{"compound": "gaseous (tert-butylimido)tris(ethylmethylamido)tantalum (Ta(NtBu)(NEtMe)3)", "system": "C atom (bonded to N and 3 C), gas phase, single molecule", "method": "PBEsol ΔSCF on r2SCAN+rVV10 geometries", "remark": "its lab check passed, but lacked some of these elements", "binding energy Eb of the carbon 1s level with respect to the vacuum level on a scale anchored to one measured peak [eV]": 290.90, "XPS chemical shift of C 1s vs. C bonded to 4 H in CH4(g) [eV]": 0.06}